Formula & Space group & Case & measured & Method & Remark & Result \\
\hline
Co3Ni & Pm-3m & (110) surface, ending in CoNi over 2 Co & - & DFT-r2SCAN & - & work function Φ 4.33 eV \\
Zn(BF$_4$)$_2$ (0 1 0) & C2/c & terminated by 2 F over 2 B (out of B$_2$F$_4$), 4 F (out of B$_2$F$_4$), 2 F and Zn, from the bulk band edges & - & DFT-HSE06 & - & ionisation energy 12.19 eV \\
Be$_2$GeSiP$_4$ & I$\bar{4}$ & antisite Ge on the Si sublattice, at the chemical potential limit most favorable to the defect & - & r²SCAN with HSE06 band edges & - & defect formation energy of the 0 charge state for E$_F$ at the valence band edge 0.04 eV \\
MgO & - & N incorporated on the O sublattice & - & DFT-HSE06 & N_O(+4) may not be converged & total magnetization for charge state q = +4 1 Bohr magnetons \\
barium tetragermanate-type BaSi$_4$O$_9$ & P321 & Cl incorporated on the O sublattice, 6g site at (0.11, 0.79, 0.33) & - & DD-RSH-CAM & further charges may be stable & ε(+/-) − E$_v$ 7.02 eV; E$_c$ − ε(+/-) 1.68 eV \\
cubic ZnIn$_2$S$_4$ & Fd$\bar{3}$m & interstitial In & - & r²SCAN with HSE06 band edges & further charges may be stable & luminescence band width at 300 K for capture of a hole by the defect with charge +2 0.32 eV \\
Te$_2$SO$_7$ & Pmn2$_1$ & O vacancy, at (0, 0.06, 0.09) on Wyckoff site 2a, growth optimized to form this defect & - & r²SCAN+rVV10 with HSE06 band edges & further charges may be stable; The perfect crystal gains by a distortion that a defect or a carrier set off in another calculation, so it is probably unstable at 0 K, and these numbers are for the undistorted form & formation energy (E$_F$ = E$_g$/2) 1.19 eV \\
ScGeSbO$_6$ & P4$_2$nm & Sc vacancy & - & r²SCAN with HSE06 band edges & - & ε(2-/3-) − E$_v$ 1.72 eV; E$_c$ − ε(2-/3-) 2.07 eV \\
HfZrO$_4$ & P$\bar{4}$m2 & O vacancy, 2g site at (0, 0.5, 0.2) & - & r²SCAN with HSE06 band edges & further charges may be stable & zero-phonon line for hole capture in charge state 0 4.53 eV; relaxation energy for hole capture in charge state 0 1.17 eV; mean energy of the phonons coupled to hole capture by a centre of charge 0 47 meV; lower-bound Huang-Rhys factor for capture of a hole by the defect with charge 0 25.2; classical barrier height E$_b$ for nonradiative h⁺ capture at q = 0 2.39 eV; emission maximum assuming radiative hole capture by a center of charge 0 3.35 eV \\
tetragonal YPO$_4$ & - & Ca incorporated on the Y sublattice & - & r²SCAN with HSE06 band edges & further charges may be stable & no. of unpaired electrons for defect charge 0 1; no. of unpaired electrons for defect charge -1 0.00 \\
monoclinic CuNb2O6 & P21/c & (011) surface, ending in O over O and O & - & DFT-r2SCAN & - & magnetization integrated within the sphere around each topmost Cu atom 0.65 Bohr magnetons \\
corundum-type In$_2$O$_3$ (10$\bar{1}$1) & - & terminated by O over In, from the bulk band edges & In2O3 (Ia-3): electron affinity 4.5 eV & DFT-HSE06 & - & electron affinity (EA) 5.21 eV \\
wurtz-stannite Cu$_2$HgSiSe$_4$ & - & Hg vacancy & - & r²SCAN with HSE06 band edges & further charges may be stable & ε(0/-) − E$_v$ 0.04 eV; E$_c$ − ε(0/-) 1.01 eV; ε(-/2-) − E$_v$ 0.15 eV; E$_c$ − ε(-/2-) 0.90 eV \\
α-ZnP$_2$O$_6$ (1 1 0) & C2/c & terminated by O over ZnO & - & DFT-r2SCAN & - & energy of the lowest unoccupied surface state below the CBM 0.49 eV; azimuthally averaged tensile surface stress 2.2 N/m \\
TmCuGe & P63/mmc & (0001) surface, ending in Tm over CuGe & - & DFT-r2SCAN & - & work function Φ 3.15 eV \\
ScCo6Ge4 & P-6m2 & (10-10) surface, ending in Sc over Co and, on the other side, ending in 2 Co over Ge & - & DFT-r2SCAN & - & surface energy γ̄ (mean of top and bottom surfaces) 1.84 J/m^2; average tensile surface stress (τ$_{11}$ + τ$_{22}$)/2 -2.4 N/m \\